DFT results

[r²SCAN] β′-AgZn, uniaxial strain ε = +2% along [111]: a-axis length = 3.154 Å, theoretical density = 9.173 g/cm3, average nearest-neighbor distance ⟨dNN⟩ = 2.717 Å, d_min(Ag–first shell) = 2.717 Å, maximum distance from Ag to its first-shell neighbors = 2.775 Å, ⟨ε⊥⟩ = -0.434 %; vs experimental value: unstrained AgZn (CsCl type (B2), Pm-3m): a = 3.162 Å
[PET-MAD-S 1.6 (machine-learned potential)] ordered HgS0.25Te0.75 [P-4m2, tetragonal]: min. optical phonon freq. at Γ (imag. as negative) = 16.80 cm-1
[PET-OMAD-S (machine-learned potential)] GeSi7 [P-43m]: volume per atom = 20 Å³ per atom
[r²SCAN] HfZr3S8 [P-4m2] (remark: doubtful: it includes the strain energy of another functional's geometry): ΔEf = -1.6 eV per atom